crystal & space group & system & method & result \\
\hline
Sn2SSe & Amm2 & - & DFT (LDA) & volume 24.0 Å³ per atom \\
IrO2 & - & 2D slab & DFT (PBEsol) & energy of formation -0.60 eV per atom \\